* glassy bismuth hafnium lead titanium oxide (Hf/(Bi+Hf+Pb+Ti) = 0.24, Pb/(Bi+Hf+Pb+Ti) = 0.14, Ti/(Bi+Hf+Pb+Ti) = 0.09): r2SCAN+rVV10 (remark: a learned potential made the glass) density 8.216 g/cm³, Young's modulus 55.935 GPa, mean coordination of the cations 5.278, mean bond length 2.220 Å, formation energy -2.159 eV/atom
* glassy silicon aluminum strontium yttrium oxide (Al/(Si+Al+Sr+Y) = 0.31, Sr/(Si+Al+Sr+Y) = 0.19, Y/(Si+Al+Sr+Y) = 0.09): HSE06 (remark: a learned potential made the glass) calculated gap with tail states 5.511 eV